DFT results

## S substituting for Si at the coincidence interface of tetragonal MoSi₂(110) with Ti-terminated TiN(111), substitution at the most open Si site, coverage one solute per 0.71 nm², 4 and 9 surface cells matched, relative rotation 0.1°, TiN strained 0.9% and 0.6%
DFT-r2SCAN results
remark: not checked against measurements; an idealized interface, with no sites tried inside the TiN
impurity segregation energy with respect to a substitutional lattice site in bulk MoSi₂ (negative if bound): -0.59 eV